Calculated properties

| formula | symmetry | theory | result |
|---|---|---|---|
| kesterite-type CZTS | - | HISS | computed band gap 2.10 eV |
| Cu5Si (pentacopper silicide) | No. 155 | PET-OMat-S (machine-learned potential) | atomic volume 11.8 Å^3/atom |